Computed values

optB88-vdW gives trigonal S2Se4Ta2Ti [P3m1] an average DOS within approximately ±0.2 eV of the Fermi level of 0.750 states/eV per atom.
r²SCAN+D3(BJ) gives orthorhombic Br [Cmce] (at p = 2 GPa) a theoretical lowest direct bandgap of 1.688 eV.
HISS gives monoclinic Al4Ni7Pt [Pm] an average DOS within approximately ±0.4 eV of the Fermi level of 0.326 states/eV per atom.
PBEsol+DMFT predicts that tetragonal BaLaO6Ti2 [P4/mmm] has a maximum PM-phase persistent d-shell moment of 0.188 μ_B, a largest instantaneous d-shell moment m_inst of 1.258 μ_B and a m*/m_band of 1.398.